Within r²SCAN, PtLaGe (Imm2) is found to have a main component Vzz of the EFG tensor at Pt of 48.6 ×10²¹ V/m² and an EFG asymmetry parameter η at the Pt site of 0.16. Within r²SCAN, CeOs2B2 (Fddd) is found to have a main component Vzz of the EFG tensor at Os of 35.5 ×10²¹ V/m², an EFG asymmetry parameter η at the Os site of 0.44, an Os quadrupolar coupling magnitude of 738 MHz and a highest nuclear quadrupole resonance frequency of osmium of 381 MHz.